First-principles data

[r2SCAN+rVV10 with HSE06 band edges] Al2As3In [Cc, monoclinic], indium vacancy defect (v(In)), growth conditions most conducive to defect formation (remark: further charges may be stable): defect formation energy E^f for a mid-gap Fermi level = 2.73 eV
[r²SCAN] O3W [P-421m, tetragonal], (001) facet, top layer half a layer of O, then W, from the bulk band edges: ionisation energy = 7.96 eV
[r2SCAN with HSE06 band edges] GeO6Si2 [C2/c, monoclinic], aluminum atom occupying a germanium lattice site (Al(Ge)) (remark: further charges may be stable): zero-phonon transition energy for electron capture by the q = 0 defect = 4.13 eV, lattice relaxation energy for electron capture by the 0 charge state = 1.50 eV, mean energy of the phonons coupled to electron capture by a center of charge 0 = 84 meV, lower bound on the Huang–Rhys factor S for electron capture in charge state 0 = 17.9, classical nonradiative multiphonon (NMP) barrier for electron capture in charge state 0 = 1.15 eV, peak photon energy emitted if electron capture by the 0 charge state is radiative = 2.63 eV
[HSE] W0.875Cr0.125Te2 [P63/mmc, hexagonal], random substitutional alloy: computed energy band gap = 0.59 eV